First-principles data

Q: What does r²SCAN give for B3BeW4 [Pmm2]?
A: The ħω_p is 6.09 eV, the rms Fermi velocity ⟨v_F²⟩^(1/2) is 6.45 ×10⁵ m/s, the figure of merit ρ_0λ is 9.52 ×10⁻¹⁶ Ω m², the smallest principal plasma frequency is 5.40 eV, the largest principal plasma frequency is 6.80 eV and the ρ_0λ along the best axis is 7.35 ×10⁻¹⁶ Ω m².

Task: estimate the r2SCAN+rVV10 result for LaSe2S [Cmcm].
Answer: ħω_p 6.69 eV, rms Fermi velocity ⟨v_F²⟩^(1/2) 15.9 ×10⁵ m/s, figure of merit ρ_0λ 17.5 ×10⁻¹⁶ Ω m², smallest principal plasma frequency 0.25 eV, largest principal plasma frequency 8.23 eV and ρ_0λ along the best axis 11.6 ×10⁻¹⁶ Ω m²

Task: estimate the r²SCAN result for Ba2O6ReY [Fm-3m].
Answer: ħω_p 1.85 eV, rms Fermi velocity ⟨v_F²⟩^(1/2) 2.20 ×10⁵ m/s, figure of merit ρ_0λ 33.5 ×10⁻¹⁶ Ω m² and spin polarisation of the current 100 %

Task: estimate the r²SCAN result for B2Nb3Sn [P63/mmc].
Answer: ħω_p 4.05 eV, rms Fermi velocity ⟨v_F²⟩^(1/2) 5.65 ×10⁵ m/s, figure of merit ρ_0λ 19.3 ×10⁻¹⁶ Ω m², smallest principal plasma frequency 2.88 eV, largest principal plasma frequency 4.53 eV and ρ_0λ along the best axis 15.6 ×10⁻¹⁶ Ω m²

Q: What does r²SCAN give for Ir6PtRh [P4/mmm]?
A: The ħω_p is 8.40 eV, the rms Fermi velocity ⟨v_F²⟩^(1/2) is 6.14 ×10⁵ m/s, the figure of merit ρ_0λ is 4.62 ×10⁻¹⁶ Ω m², the smallest principal plasma frequency is 8.05 eV, the largest principal plasma frequency is 8.58 eV and the ρ_0λ along the best axis is 4.44 ×10⁻¹⁶ Ω m².

Task: estimate the r²SCAN result for GaIn2Ir2 [Immm].
Answer: ħω_p 4.73 eV, rms Fermi velocity ⟨v_F²⟩^(1/2) 6.46 ×10⁵ m/s, figure of merit ρ_0λ 15.2 ×10⁻¹⁶ Ω m², smallest principal plasma frequency 4.01 eV, largest principal plasma frequency 5.67 eV and ρ_0λ along the best axis 10.9 ×10⁻¹⁶ Ω m²

Task: estimate the r²SCAN result for HfNi10Y [Pmmm].
Answer: ħω_p 3.88 eV, rms Fermi velocity ⟨v_F²⟩^(1/2) 3.27 ×10⁵ m/s, figure of merit ρ_0λ 12.3 ×10⁻¹⁶ Ω m², smallest principal plasma frequency 3.44 eV, largest principal plasma frequency 4.27 eV and ρ_0λ along the best axis 10.2 ×10⁻¹⁶ Ω m²

Task: estimate the r2SCAN+U result for Fe2Ni2O7Sr [I4/mmm].
Answer: ħω_p 2.34 eV, rms Fermi velocity ⟨v_F²⟩^(1/2) 3.49 ×10⁵ m/s, figure of merit ρ_0λ 31.6 ×10⁻¹⁶ Ω m², smallest principal plasma frequency 0.61 eV, largest principal plasma frequency 2.83 eV and ρ_0λ along the best axis 21.5 ×10⁻¹⁶ Ω m²

Task: estimate the r²SCAN result for BiHf3Pd12 [P4/mmm].
Answer: ħω_p 2.33 eV, rms Fermi velocity ⟨v_F²⟩^(1/2) 2.90 ×10⁵ m/s, figure of merit ρ_0λ 30.9 ×10⁻¹⁶ Ω m², smallest principal plasma frequency 1.04 eV, largest principal plasma frequency 2.75 eV and ρ_0λ along the best axis 22.2 ×10⁻¹⁶ Ω m²

Q: What does r²SCAN give for Zr3TiIn [Cmcm]?
A: The ħω_p is 2.63 eV, the rms Fermi velocity ⟨v_F²⟩^(1/2) is 2.42 ×10⁵ m/s, the figure of merit ρ_0λ is 18.7 ×10⁻¹⁶ Ω m², the smallest principal plasma frequency is 1.92 eV, the largest principal plasma frequency is 3.02 eV and the ρ_0λ along the best axis is 15.0 ×10⁻¹⁶ Ω m².

Q: What does r²SCAN give for Mg4GaSn4 [I4/mmm]?
A: The ħω_p is 6.33 eV, the rms Fermi velocity ⟨v_F²⟩^(1/2) is 8.82 ×10⁵ m/s, the figure of merit ρ_0λ is 11.6 ×10⁻¹⁶ Ω m², the smallest principal plasma frequency is 5.97 eV, the largest principal plasma frequency is 6.51 eV and the ρ_0λ along the best axis is 11.3 ×10⁻¹⁶ Ω m².

Task: estimate the r²SCAN result for Co4HfMg [F-43m].
Answer: ħω_p 4.01 eV, rms Fermi velocity ⟨v_F²⟩^(1/2) 2.58 ×10⁵ m/s, figure of merit ρ_0λ 9.30 ×10⁻¹⁶ Ω m² and spin polarisation of the current 27 %

Task: estimate the r²SCAN result for AmCuSe2 [P3m1].
Answer: ħω_p 2.56 eV, rms Fermi velocity ⟨v_F²⟩^(1/2) 2.90 ×10⁵ m/s, figure of merit ρ_0λ 23.0 ×10⁻¹⁶ Ω m², smallest principal plasma frequency 1.92 eV, largest principal plasma frequency 2.83 eV and ρ_0λ along the best axis 19.7 ×10⁻¹⁶ Ω m²

Task: estimate the r²SCAN result for Co4PdS8 [C2/m].
Answer: ħω_p 1.33 eV, rms Fermi velocity ⟨v_F²⟩^(1/2) 2.15 ×10⁵ m/s, figure of merit ρ_0λ 69.9 ×10⁻¹⁶ Ω m², smallest principal plasma frequency 0.98 eV, largest principal plasma frequency 1.58 eV and ρ_0λ along the best axis 50.0 ×10⁻¹⁶ Ω m²

Q: What does r2SCAN+rVV10 give for Fr2Cl13 [P-1]?
A: The ħω_p is 2.80 eV, the rms Fermi velocity ⟨v_F²⟩^(1/2) is 10.8 ×10⁵ m/s, the figure of merit ρ_0λ is 67.1 ×10⁻¹⁶ Ω m², the smallest principal plasma frequency is 0.01 eV, the largest principal plasma frequency is 4.85 eV and the ρ_0λ along the best axis is 22.4 ×10⁻¹⁶ Ω m².

Task: estimate the r²SCAN result for Cd3Cs4F12Na [Im-3m].
Answer: ħω_p 1.02 eV, rms Fermi velocity ⟨v_F²⟩^(1/2) 1.44 ×10⁵ m/s, figure of merit ρ_0λ 71.4 ×10⁻¹⁶ Ω m² and spin polarisation of the current -100 %

Q: What does r²SCAN give for Co4MnTi5 [P4/mmm]?
A: The ħω_p is 3.62 eV, the rms Fermi velocity ⟨v_F²⟩^(1/2) is 3.66 ×10⁵ m/s, the figure of merit ρ_0λ is 14.7 ×10⁻¹⁶ Ω m², the smallest principal plasma frequency is 2.90 eV, the largest principal plasma frequency is 3.93 eV and the ρ_0λ along the best axis is 12.7 ×10⁻¹⁶ Ω m².

Task: estimate the r²SCAN result for BiCa2IrO6 [P21/c].
Answer: ħω_p 1.54 eV, rms Fermi velocity ⟨v_F²⟩^(1/2) 2.00 ×10⁵ m/s, figure of merit ρ_0λ 44.2 ×10⁻¹⁶ Ω m², smallest principal plasma frequency 1.38 eV, largest principal plasma frequency 1.73 eV and ρ_0λ along the best axis 35.8 ×10⁻¹⁶ Ω m²

Task: estimate the r²SCAN result for RhGa5 [Cmcm].
Answer: ħω_p 5.06 eV, rms Fermi velocity ⟨v_F²⟩^(1/2) 6.89 ×10⁵ m/s, figure of merit ρ_0λ 14.0 ×10⁻¹⁶ Ω m², smallest principal plasma frequency 3.69 eV, largest principal plasma frequency 5.91 eV and ρ_0λ along the best axis 10.7 ×10⁻¹⁶ Ω m²

Q: What does r²SCAN give for Ag3AuPd2 [Cmmm]?
A: The ħω_p is 6.15 eV, the rms Fermi velocity ⟨v_F²⟩^(1/2) is 8.98 ×10⁵ m/s, the figure of merit ρ_0λ is 12.4 ×10⁻¹⁶ Ω m², the smallest principal plasma frequency is 5.41 eV, the largest principal plasma frequency is 6.65 eV and the ρ_0λ along the best axis is 11.1 ×10⁻¹⁶ Ω m².

Task: estimate the r²SCAN result for MgPt5Sc4 [P4/mmm].
Answer: ħω_p 6.37 eV, rms Fermi velocity ⟨v_F²⟩^(1/2) 7.62 ×10⁵ m/s, figure of merit ρ_0λ 9.53 ×10⁻¹⁶ Ω m², smallest principal plasma frequency 5.81 eV, largest principal plasma frequency 6.63 eV and ρ_0λ along the best axis 8.95 ×10⁻¹⁶ Ω m²

Task: estimate the r²SCAN result for Ag12In6Mg [R-3].
Answer: ħω_p 5.65 eV, rms Fermi velocity ⟨v_F²⟩^(1/2) 8.48 ×10⁵ m/s, figure of merit ρ_0λ 13.9 ×10⁻¹⁶ Ω m², smallest principal plasma frequency 4.96 eV, largest principal plasma frequency 6.83 eV and ρ_0λ along the best axis 9.89 ×10⁻¹⁶ Ω m²

Task: estimate the r2SCAN+rVV10 result for Ba4I2PdS [P2/m].
Answer: ħω_p 1.59 eV, rms Fermi velocity ⟨v_F²⟩^(1/2) 2.75 ×10⁵ m/s, figure of merit ρ_0λ 58.3 ×10⁻¹⁶ Ω m², smallest principal plasma frequency 0.95 eV, largest principal plasma frequency 2.25 eV and ρ_0λ along the best axis 31.7 ×10⁻¹⁶ Ω m²

Q: What does r²SCAN give for AlZn3Zr2 [P63/mmc]?
A: The ħω_p is 1.88 eV, the rms Fermi velocity ⟨v_F²⟩^(1/2) is 2.64 ×10⁵ m/s, the figure of merit ρ_0λ is 39.0 ×10⁻¹⁶ Ω m², the smallest principal plasma frequency is 1.74 eV, the largest principal plasma frequency is 2.13 eV and the ρ_0λ along the best axis is 30.1 ×10⁻¹⁶ Ω m².